DFT results

LaPTe(010) (Pnma), 4.0 Å thick film | HSEsol | ionisation energy 5.59 eV
LiC2HO2(010) (P-1), 14.1 Å thick film | DFT-PBEsol | ionisation energy 6.31 eV
ordered WSe0.5Te1.5 (P2/m), 2D sheet, 1 ML | rev-vdW-DF2 (remark: doubtful) | ionisation energy 4.95 eV
SnSi2Ge3(100) (C2/m), slab thickness 17.2 Å, H-passivated | DFT-PBEsol | ionisation energy 4.40 eV